ordered Al0.5Ga0.5N (space group P-4m2), superlattice, 2/2 stacking | PET-OMat-S (machine-learned potential) | mean phonon thermal conductivity κph at a temperature of 300 K: 98.33 W/(m K) | phonon thermal conductivity perpendicular to the c-axis at 300 K: 112.5 W/(m K) | phonon thermal conductivity along the c-axis at 300 K: 70.03 W/(m K) | κl,avg (300 K, no isotope scattering): 105.9 W/(m K)
Cu2MnGeSe3Te (space group Cm) | r2SCAN meta-GGA | highest spin moment of any atom: 4.402 Bohr magnetons
SrNiAlGe2 (space group I4mm) | AM05 | E_form: -0.45 eV atom⁻¹
CoMn8 (space group I4/mmm) | vdW-DF2 (remark: not the ground state; doubtful) | atomic volume: 11.3 Å³/atom